Q: What does PBEsol give for the band of the twist of SiH2 bonded to Cl and Ge (one mode per cell) at the reacting site before the step SiH2Cl* → SiH* + HCl(g) (at two bonded surface atoms (Ge-SiH2Cl and Ge-H)) on Si(110) slab with H atoms on the remaining surface sites (cell area 1.3 nm²) (remark: not checked against measurements; rough, from few k-points)?
A: The per-cell infrared absorption intensity summed over x and y in the surface plane is 11 km/mol.